formula	case	theory	remark	result
CH3C(C)CH2 + O → CH3C(C)CH + OH reaction with all species adsorbed on Mo(110)	-	harmonic transition-state theory on rev-vdW-DF2	this method missed its lab check on barriers	lg(kf/s⁻¹) at 200 °C, site-normalised, unit coverages 0.6; lg(kf/s⁻¹) at 300 °C, site-normalised, unit coverages 2.8; lg(kf/s⁻¹) at 400 °C, site-normalised, unit coverages 4.3; log10(k_rev/s⁻¹) at 300 °C, per site at unit coverages 7.3
the reaction Ru(acac)2(CO)2* → Ru(CH3C(O)CHC(CH2)O)(acac)(CO)2* + H* on Ru(0001) precovered with 5.0 H per nm²	1.59 nm² cell, acac: acetylacetonate	harmonic transition-state theory on r2SCAN+rVV10//rev-vdW-DF2	the same calculation in rev-vdW-DF2 missed its lab check on clean surfaces' barriers; the search may have missed a lower arrangement of the layer; may be too fast, as any rise to the separated fragments isn't counted	decadic logarithm of the forward rate coefficient in s⁻¹ at 200 °C 13.0; decadic logarithm of the forward rate coefficient in s⁻¹ at 300 °C 13.1; decadic logarithm of the forward rate coefficient in s⁻¹ at 400 °C 13.1